When the (110) surface of Pt3Ag2 in I4/mmm (3.9 Å film) is calculated with DFT-r2SCAN, the WF is 5.21 eV.